Within r2SCAN+U, Pr2CoPtO6 (space group P2_1/c) (remark: 4f levels left out; 4f moments left out) is found to have a pressure coefficient of the band gap dE_g/dP of 8.2 meV/GPa, a calculated slope of E_g versus the natural logarithm of volume of -1.44 eV, a calculated change in the smallest direct energy gap per unit volumetric strain of -2.94 eV, a log-log slope of magnetic moment versus volume of 0.09 and an inverse volume compressibility of 176 GPa.

Within r2SCAN, AgTaO2F2 (space group P2_1/m) is found to have a pressure coefficient of the band gap dE_g/dP of -4.3 meV/GPa, a calculated slope of E_g versus the natural logarithm of volume of 0.24 eV, a calculated change in the smallest direct energy gap per unit volumetric strain of -0.24 eV and an inverse volume compressibility of 55.2 GPa.